Al<sub>2</sub>O<sub>3</sub>(1-102) (α phase, hydroxylated, terminal OH: 4.1 nm⁻², bridging OH: 4.1 nm⁻²), surface Al atom (bonded to 5 O, and to N of the adsorbate; 1.6 Å below the adsorbate-free surface's top heavy atom) beside intact adsorbed pyridine, 0.82 nm⁻² coverage
functional: PBEsol ΔSCF on r2SCAN+rVV10 geometries
core-level Al 2p3/2 binding-energy shift (relative to the substrate's own line): 0.11 eV